formula  symmetry  case  method  result
Au2GaPb2  Cmc21, no. 36  -  r2SCAN+SOC  density of states within about 0.2 eV of the Fermi level 0.279 states/eV per atom
Zr4ZnC2Bi  P-6m2  +2% biaxial strain in the (10-10) plane  GGA-PBEsol  density of states within about 0.2 eV of the Fermi level 0.573 states/eV per atom; energy relative to the unstrained cell 7.692 meV/atom; mean in-plane stress, positive in tension 3.941 GPa
RuIr4Si5  Cmmm, no. 65  -  MVS  density of states within about 0.2 eV of the Fermi level 0.267 states/eV per atom
ScCoAlGa  Cmc21, no. 36  -  HSE  density of states within about 0.2 eV of the Fermi level 0.492 states/eV per atom
UCoAs2  P4/nmm, no. 129  -  GGA-PBEsol  density of states within about 0.2 eV of the Fermi level 1.549 states/eV per atom; spin polarisation near the Fermi level 54.46 %; largest spin moment on one atom 1.018 μB
NbTaGe  I4/mmm, no. 139  -  GGA-PBEsol  density of states within about 0.2 eV of the Fermi level 0.555 states/eV per atom; shear modulus (Hill average) 45.71 GPa; Young's modulus (Hill average) 126.8 GPa; elastic constant C11 211.4 GPa; elastic constant C12 202.0 GPa; elastic constant C13 125.7 GPa
RuCo2CuAl4  I4/mmm, no. 139  (001) in-plane biaxial strain of +0.75%  GGA-PBEsol  density of states within about 0.2 eV of the Fermi level 0.425 states/eV per atom; energy relative to the unstrained cell 0.931 meV/atom; mean in-plane stress, positive in tension 1.574 GPa
YRu2GaC  Cmcm  -  GGA-PBEsol  density of states within about 0.2 eV of the Fermi level 0.850 states/eV per atom
V2IrNi2Si4  P3m1, no. 156  uniaxially strained by +2% along [0001], zero transverse strain  rMS-RPBEl  density of states within about 0.2 eV of the Fermi level 0.430 states/eV per atom; spin polarisation near the Fermi level 34.84 %; largest spin moment on one atom 0.781 μB
NbCu7  Fm-3m, no. 225  lattice fixed to that of CrCu7  MVS  density of states within about 0.2 eV of the Fermi level 0.951 states/eV per atom
Pb2Cd3SeTe4  I4mm, no. 107  at 1.5 GPa  SOGGA11  density of states within about 0.2 eV of the Fermi level 0.150 states/eV per atom
Ni2B  I4/mcm, no. 140  +1% uniaxial strain parallel to [001]  HSE  density of states within about 0.2 eV of the Fermi level 0.360 states/eV per atom